DFT results

Q: What does SevenNet-l3i5+D3(BJ) (machine-learned potential) give for Se5Te (C2) (+3% biaxial strain in the (010) plane)?
A: The strain energy per atom is 6.594 meV per atom and the mean in-plane normal stress in the tension-positive convention is 1.298 GPa.